Simulation summary

Hf$_2$Zr$_2$CN$_3$ [R$\bar{3}$m, no. 166] | DFT-PBEsol | energy of formation: -1.7 eV per atom
Cs$_3$AgGe$_4$ [Pmmn, no. 59] | DFT-HSE06 | calculated band gap: 1.4 eV
HgInF$_4$ [P$\bar{1}$, no. 2] | DFT-HSE06 | volume: 19 Å³ per atom
HgCdSn$_2$O$_6$ [Pmn2$_1$, no. 31], temperature: 300 | Boltzmann equation in PET-MAD, on a structure that the potential relaxed and DFT didn't | share of the lattice thermal conductivity that is tunnelling between modes at 300 K by the Boltzmann equation in a learned potential: 19 % | share of the heat-carrying phonons' scattering that is by four-phonon collisions at 300 K by the Boltzmann equation in a learned potential: 14 % | free path beyond which half of the heat is carried at 300 K by the Boltzmann equation in a learned potential: 13.5 nm
Li3P2 [R-3m] | DFT-PBEsol | calculated band gap: 0.0 eV
NbHS$_2$ [R3m, no. 160] | phonons at Γ and the response to a field (r2SCAN+rVV10) | static permittivity, as AMSET was given it: 10.2 | polar phonon's effective energy: 51 meV
L12 TiCo3 [Pm-3m] | DFT-r2SCAN | largest atomic moment: 1.33 μB | magnetisation: 0.71 T | size of the spin polarisation at Fermi level: 93 %
MgMoB4 [P6/mmm] | DFT-r2SCAN | volume: 9 Å³ per atom